{"compound": "host N atom near the interface of Si3N4 on Si(001)", "system": "0.1 Å into the Si from interface 1, total charge +1, reaction: H in a bond of the channel → H on the interface's N", "method": "r2SCAN + transition-state theory with a kT/h prefactor", "remark": "one path at one site in one model; the products have a lower arrangement; not checked against measurements", "log10(k_rev/s⁻¹) with zero-point energy correction at 125 °C": 0.6, "log10(k_rev/s⁻¹) with zero-point energy correction at 400 °C": 5.9}
{"compound": "Si4O5N2 on Si(001)", "system": "Si atom (bonded to 2 O at 1.66 to 1.75 Å, 1 N at 1.72 Å and 1 Si at 2.58 Å; 1.8 Å from the defect's centre; 1.3 Å into the amorphous Si4O5N2 from the interface) at an N vacancy (charge +1; 0.4 Å into the amorphous Si4O5N2 from the interface) in a stack", "method": "HSE06 ΔSCF", "remark": "atoms' shifts narrowly missed their lab check; one small model of the interface; atoms move off their sites; the frozen core made Si's shifts 12% too large in test molecules", "Si 2p chemical shift relative to the same atom in the absence of the defect [eV]": 0.61}
{"compound": "Cr at the coincidence interface of Cu(111) with N-terminated TiN(111)", "system": "one solute atom per 0.66 nm², matched at 4:3 surface cells, rotated by 30°, TiN strained by -2.4% and -2.4%", "method": "r²SCAN", "remark": "not checked against measurements; an idealized interface, with no sites tried inside the TiN; the two sides sheared, so it depends on the coverage", "impurity segregation energy from substitutional solution in bulk copper, energetically most favourable site (negative if bound) [eV]": -1.14}
{"compound": "Rh", "space_group": "Fm-3m", "system": "uniaxial deformation normal to the (110) planes, Poisson effect suppressed", "method": "r²SCAN", "remark": "run without spin, though a magnetic state lies lower at the highest stress; past the first instability in r2SCAN", "strain energy at 30% tensile strain [meV/atom]": 738.6, "strain energy at 33% tensile strain [meV/atom]": 828.5, "strain energy at 36% tensile strain [meV/atom]": 919.3, "strain energy at 39% tensile strain [meV/atom]": 1010.8, "strain energy at 42% tensile strain [meV/atom]": 1103.1, "strain energy at 45% tensile strain [meV/atom]": 1195.8}
{"compound": "amorphous mixed oxide of indium, gallium and zinc in the atomic proportions 3:1:1", "system": "O atom (bonded to 3 In and 1 Ga; 3.96 Å from the defect) at an O vacancy holding two H (charge 0; as two H on metals; the missing O was bonded to 3 In and 1 Zn; nearest metals In at 2.1 Å, In at 2.1 Å, Zn at 2.3 Å, In at 2.5 Å and Zn at 2.9 Å)", "method": "LAK on r2SCAN geometries", "remark": "such values missed their lab check; a learned potential made the glass", "C_Q (e²qQ/h) of ¹⁷O [MHz]": 1.71}
{"compound": "Al diffusion along the coincidence interface of Cu(111) with Al-terminated wurtzite AlN(0001)", "system": "coincidence-site match of 13:9 surface cells, θ = 13.9°, AlN strain -2.2%, -2.2%", "method": "GGA-PBEsol", "remark": "the same calculation in r2SCAN missed its lab check; an idealized interface", "energy change on segregation from the lowest-energy site in bulk Cu (negative if energetically favourable) [eV]": 0.01}
{"compound": "RhSi", "space_group": "Pnma", "system": "diffusion of interstitial In, cell setting with b < a < c", "method": "optB86b-vdW on r2SCAN geometries", "remark": "not checked against measurements", "E_m along [010] [eV]": 2.05, "E_m (3D) [eV]": 2.12, "dissolution energy of In at the rate-limiting saddle point (reference: bulk indium) [eV]": 5.71}
{"compound": "Pd_6/ML-MoTe2 (ML = monolayer)", "system": "energetically preferred flat adsorption geometry", "method": "r2SCAN+rVV10", "minimum intra-cluster Pd-Pd bond length [Å]": 2.67, "min. distance to a surface tellurium atom [Å]": 2.53, "Q_Bader of the cluster [e]": -0.84, "net spin magnetization of the cluster by Hirshfeld partitioning [μB]": 0.0, "adhesion energy relative to the free cluster frozen in its supported geometry (positive = bound) [eV]": 9.05}